DFT results

second variant of the Σ13(510) molybdenum grain boundary with sulfur occupying interstitial position 1 / PET-MAD (a learned potential) / segregation energy per defect -3.09 eV / grain boundary energy 1.06 J/m^2 / grain boundary excess volume 0.334 Å
Σ13(510) Cu grain boundary with S substituted at the tight site / PET-MAD (a learned potential) / segregation energy per defect -0.703 eV / grain boundary excess volume 0.652 Å
Cu Σ11(332) GB + C_i (site 1) + C_i (site 2) in a ×2 cell / PET-MAD (a learned potential) / segregation energy per defect -0.53 eV / grain boundary energy 0.485 J/m^2 / grain boundary excess volume 0.346 Å
a (20-23) grain boundary in Ru with O in hole 1 / PET-MAD (a learned potential) / segregation energy per defect -2.26 eV / grain boundary energy 0.323 J/m^2 / grain boundary excess volume 0.402 Å
a Σ11(113) grain boundary in Cu with O in hole 1, in a 2-fold cell / PET-MAD (a learned potential) / segregation energy per defect -0.623 eV / grain boundary energy -0.124 J/m^2 / grain boundary excess volume 0.416 Å
(20-23) grain boundary in ruthenium doped substitutionally with sulfur at the site of small local atomic volume / PET-MAD (a learned potential) / segregation energy per defect -1.32 eV / grain boundary energy 0.821 J/m^2 / grain boundary excess volume 0.428 Å
Σ = 19 (116) grain boundary in Mo with C inserted into cavity 1 / PET-MAD (a learned potential) / segregation energy per defect -2.17 eV / grain boundary energy 0.736 J/m^2 / grain boundary excess volume 0.283 Å
(10-12) ruthenium grain boundary containing an interstitial carbon impurity in cavity 2 / PET-MAD (a learned potential) / segregation energy per defect -0.798 eV / grain boundary energy -0.00569 J/m^2 / grain boundary excess volume 0.332 Å
a Σ5 twist (100) grain boundary in Cu with its roomy atom taken out / PET-MAD (a learned potential) / segregation energy per defect -0.714 eV / grain boundary energy 1.06 J/m^2 / grain boundary excess volume 0.429 Å
Mo Σ3(110) twist GB with O_i (site 1) + O_i (site 2) / PET-MAD (a learned potential) / segregation energy per defect -2.23 eV / grain boundary energy -2.73 J/m^2 / grain boundary excess volume 0.632 Å
S-doped Ir Σ11(113) grain boundary with one loose-site substitution per 3-fold cell / PET-MAD (a learned potential, grain ang: 18, relaxed ang: 13) / segregation energy per defect -0.437 eV / grain boundary excess volume 0.555 Å
a Σ13(510) grain boundary in W with S in hole 1 / PET-MAD (a learned potential) / segregation energy per defect -3.38 eV / grain boundary excess volume 0.491 Å